First-principles data

Compound & Symmetry & Case & Method & Remark & Surface energy [J/m2] \\
\hline
hexagonal MoHfN$_2$ & P$\bar{6}$m2 & (11$\bar{2}$0) surface, 8.8 Å thick & PBE & doubtful: it includes the strain energy of another functional's geometry & 2.14 \\
orthorhombic GeSe$_2$ (germanium diselenide) & Fdd2 & (010) surface, 21.6 Å thick & LDA & doubtful: it includes the strain energy of another functional's geometry & 0.39 \\
gamma-TeO2 & P212121 & (001) surface, 17.6 Å film & WC & doubtful: it includes the strain energy of another functional's geometry & 0.56 \\
rhombohedral Ga$_5$PAs$_4$ & R3m & (11$\bar{2}$0) surface, 6.0 Å thick & PBEsol & - & 0.75 \\
hexagonal sodium bismuthide & P6$_3$/mmc & (10$\bar{1}$0) surface, 14.0 Å thick & LAK & doubtful: it includes the strain energy of another functional's geometry & 0.64 \\
tetragonal MoGeSi & I4mm & (110) surface, 4.6 Å thick & PBE & - & 1.82 \\
trigonal Ga$_3$PAsSb & P3m1 & (11$\bar{2}$0) surface, 4.1 Å thick & PET-OMat-S (machine-learned potential) & - & 0.39 \\
BaCuTeF & P4/nmm & (100) surface, 6.5 Å film & LDA & - & 0.57 \\
C14 Cr$_2$Hf & - & (10$\bar{1}$0) surface, 8.6 Å thick & r²SCAN+rVV10 & doubtful: it includes the strain energy of another functional's geometry & 3.11 \\
güggenite (Cu$_2$MgO$_3$) & - & (010) surface, 4.8 Å thick & PET-OMat-S (machine-learned potential) & - & 1.36 \\
rhombohedral ZnCdS$_2$ & R3m & (11$\bar{2}$0) surface, 7.9 Å thick & PBEsol & - & 0.40 \\
IrPtSi2 & P21/m & (010) surface, 5.3 Å film & PBEsol & - & 2.12 \\